With DFT-r2SCAN, we obtain for Sm2DyAu3Sb4 (I-42d) (remark: 4f moments left out) a net magnetization of 0.00 μB per atom.